Computed values

Formula & Space group & System & Functional & Remark & Electron affinity [eV] \\
\hline
ordered Cd$_{0.5}$Zn$_{0.5}$Se & R3m & (11$\bar{2}$0)-oriented surface, 6.2 Å thick film & HSE06@PBE & - & 3.7 \\
Hf$_{2}$S$_{6}$Zr & - & two-dimensional structure & PBE & - & 5.2 \\
ZrSiO4 & F-43m & (110) surface, 11.7 Å film & PBEsol & - & 4.3 \\
marcasite-type FeP2 & Pnnm & (010) surface, 16.9 Å film & r2SCAN & doubtful & 5.2 \\
orthorhombic zinc chloride & - & (1 0 0)-oriented surface, 6.4 Å thick film & TPSS & - & 2.7 \\
In2Ga2AlP5 & Imm2 & (010) surface, 6.0 Å film & LDA & - & 5.2 \\
Al$_{2}$GaN$_{3}$ & Imm2 & (0 1 0)-oriented surface, 4.7 Å thick film & PBE+D3(BJ) & - & 3.8 \\
C$_{2}$SiTi & P6$_{3}$mc & (10$\bar{1}$0)-oriented surface, 11.1 Å thick film & PBE & - & 3.0 \\
AlGa$_{5}$N$_{6}$ & P31m & (10$\bar{1}$0)-oriented surface, 9.6 Å thick film & PBE0@PBE & - & 3.3 \\
BiSbSeTe$_{2}$ & R3m & two-dimensional structure, 1-layer slab & PBE+D3(BJ) & doubtful & 4.3 \\
AlAs$_{3}$GaIn & C222$_{1}$ & (1 1 0)-oriented surface, 16.5 Å thick film & PBEsol & - & 4.4 \\
ordered ZnS$_{0.75}$Se$_{0.25}$ & P3m1 & (11$\bar{2}$0)-oriented surface, 9.6 Å thick film & revPBE & - & 3.4 \\
AsGa$_{5}$N$_{2}$P$_{2}$ & R3m & (11$\bar{2}$0)-oriented surface, 7.2 Å thick film & LDA & - & 4.4 \\
In2GaP3 & Imm2 & (010) surface, 18.2 Å film & r2SCAN & - & 3.9 \\
Y$_{2}$Se$_{3}$ (yttrium(III) selenide) & R$\bar{3}$m & two-dimensional structure, 1-layer slab & PBE+D3(BJ) & - & 4.6 \\
PbSe & - & (001) film, about 9 Å thick, with Mg for the outermost Pb & SCAN & - & 4.4 \\